Q: What does hybrid DFT (HSE06) give for RhIrS3 (R-3)?
A: The computed Eg is 1.64 eV.

Task: estimate the DFT (r2SCAN) result for Li2Ca2Cu3Zn12 (R-3m).
Answer: ρ_calc 6.08 g/cc, decomposition energy (negative if stable) -9 meV/atom, atomization energy per atom 2.18 eV per atom and electronic density of states at the Fermi level N(EF) 0.33 per eV per atom

Task: estimate the PBE0 result for Lu4Hf3O12 (No. 2).
Answer: atomic volume 12.6 Å³/atom

Q: What does DFT (r2SCAN) give for CuBe2Al4 (No. 63)?
A: The ρ_calc is 3.43 g/cc, the decomposition energy (negative if stable) is 161 meV/atom, the atomization energy per atom is 3.62 eV per atom and the electronic density of states at the Fermi level N(EF) is 0.27 per eV per atom.

Q: What does r²SCAN+U give for FeSn2SbO8 (No. 65)?
A: The ρ_calc is 6.47 g/cc and the decomposition energy (negative if stable) is 8 meV/atom.

Q: What does Boltzmann equation in PET-OMat, on a structure that the potential relaxed and DFT didn't give for CuHgO2 (I41/a) (temperature: 300)?
A: The relative coherence contribution to the lattice thermal conductivity at 300 K (BTE, machine-learned potential) is 7.00 %, the 4ph share of the total scattering rate of heat-carrying phonons at 300 K (phonon BTE with an ML potential) is 11.0 %, the phonon mean free path at which the normalized cumulative κL reaches 0.5 (BTE with an MLFF, T = 300 K) is 19.3 nm, the a-axis lattice thermal conductivity at 300 K (BTE, machine-learned potential) is 4.11 W/mK, the lattice thermal conductivity along the b axis at 300 K from the Boltzmann transport equation with a machine-learning potential is 4.11 W/mK and the lattice thermal conductivity along the c axis at 300 K (BTE, MLIP) is 3.43 W/mK.

Task: estimate the Slack's formula on r²SCAN+rVV10's elastic constants result for La2BiO2 (No. 64).
Answer: phonon thermal conductivity at T = 300 K (Slack model) 2.6 W/mK

Task: estimate the r²SCAN+rVV10 result for K4Li2WNiAs4 (No. 23).
Answer: atomic volume 23.3 Å³/atom